Formula; Symmetry; Case; Functional; Remark; Work function [eV]
Hf2NiC(110); Cmcm; 6.5 Å film; r²SCAN; -; 3.26
WSTe; -; S-site As (AsS) in a sheet, 1 in 12; PBEsol; doubtful; 5.01
CaIrPtSi2; P4/nmm; (100) surface, 8.2 Å film; PBEsol; -; 4.24
HfVS2Se2; Pm; sheet, 2 layers; LDA; doubtful; 5.86